Simulation summary

KAgHgCl₄ (potassium silver mercury chloride) (No. 11); r²SCAN+rVV10; ΔHf: -1.16 eV/atom